Computed values

crystal & space group & functional & remark & density of states within about 0.4 eV of the Fermi level [states/eV per atom] & spin polarisation near the Fermi level [%] & largest spin moment on one atom [μB] \\
\hline
W2TiVO8 & P2/m & DFT (r2SCAN) & not the ground state & 0.376 & 42.46 & 1.759 \\